Calculated properties

- Cu in Fm-3m, cleavage through a sheet of Ru on Cu sites in the (111) plane, 18.09 Ru per nm² or 1 per primitive cell of the plane, neutral cell, cut between atomic planes 2.06 Å apart: RPBE on rescaled r2SCAN geometries (remark: not checked against measurements; may be of another magnetic state) change in unrelaxed cleavage energy per Ru atom with respect to the pristine crystal 0.26 eV, rigid-block cohesive strength estimated at the separation of maximum traction in r2SCAN 23.6 GPa, relative shift of the maximum traction from the pure-crystal value, estimated at the opening of maximum traction in r2SCAN 36.3 %